{"compound": "TlNiO3", "space_group": "R3c", "method": "DFT (PBE)", "density of states within about 0.4 eV of the Fermi level [states/eV per atom]": 0.377, "spin polarisation near the Fermi level [%]": -3.75, "largest spin moment on one atom [μB]": 0.398}
{"compound": "titanium dioxide(B)", "space_group": "#12", "experimental value": "TiO2 (phase not stated): Young's modulus = 287 GPa (single crystal); TiO2 (tetragonal): shear modulus = 113 GPa (polycrystal, 293 K)", "method": "DFT (PBE)", "shear modulus (Hill average) [GPa]": 60.92, "Young's modulus (Hill average) [GPa]": 164.2}
{"compound": "rock-salt ScN", "space_group": "Fm-3m", "system": "+1.2% uniaxial strain along [110]", "experimental value": "unstrained ScN (cubic, Fm-3m): density = 4.21 g/cm³ (theoretical (fully dense) density)", "method": "DFT (PBEsol)", "density [g/cm³]": 4.367, "mean distance to the nearest neighbour [Å]": 2.227, "shortest distance from N to its first shell of neighbours [Å]": 2.227, "longest distance from N to its first shell of neighbours [Å]": 2.244, "mean transverse strain [%]": -0.222}
{"compound": "orthorhombic antimony selenide", "space_group": "#62", "system": "+2% biaxial strain in the (100) plane", "experimental value": "unstrained Sb2Se3 (Pnma): smallest direct gap = 1.22 eV", "method": "HSE06@PBE", "theoretical smallest direct gap [eV]": 1.498}